Computed values

At the hybrid DFT (HSE06) level, Ca10N4Se3S (space group P1) shows an average distance between S and its 7 nearest neighbours of 2.917 Å.